DFT results

Q: What does transition-state theory on optB88-vdW//r2SCAN+rVV10 (no better than guessing on published processes) give for the initial uptake of tetrakis(dimethylamido)hafnium after the inhibitor trimethoxy(propyl)silane (100 Pa; a full layer wherever it stays) on bare C54-TiSi₂(001) surface relative to amorphous HfO₂ (OH density 6.7 nm⁻²) (precursor pressure of 10 Pa) (remark: r2SCAN+rVV10 missed its lab check on sticking probabilities; first steps on ideal surfaces, not a film's selectivity; one patch of a glass that a learned potential made; the limits are for a further step that takes 1 s or no time; the slab has a lower form; this approach missed its lab check on selectivity; uptake on TiSi2(001) is rough)?
A: The lower limit of log10 of the uptake rate on TiSi2(001) over that on HfO2 (150 °C) is 1.4 and the upper limit of log10 of the uptake rate on TiSi2(001) over that on HfO2 (150 °C) is 11.7.